Calculated properties

* Zr6PtPd (Pm-3), neutral Pt vacancy, 32-atom cell: hybrid DFT (HSE06) average DOS within approximately ±0.4 eV of the Fermi level 0.864 states/eV per atom
* monoclinic Sn2TaHf2Se10 (C2/m, #12), neutral tin self-interstitial (Sn(i)), 45-atom cell: HSE06+D3(BJ) (remark: doubtful: the cells may differ in a second way, such as a distortion that only some of them made, so their differences needn't come from the stated change) average DOS within approximately ±0.4 eV of the Fermi level 0.162 states/eV per atom